First-principles data

According to LDA, CrFe5Ir2N2 (I4/mmm) (remark: doubtful: it includes the strain energy of another functional's geometry) has an enthalpy of mixing ΔH_mix from the Pm-3m end members Cr3IrN and Fe3IrN of 0.731 meV per atom.

At the r2SCAN+rVV10 level, Cr3Fe3Ir2N2 (Fmmm) (remark: doubtful: the cell and its end members may not have kept one structure) shows an enthalpy of mixing ΔH_mix from the Pm-3m end members Cr3IrN and Fe3IrN of 28.81 meV per atom.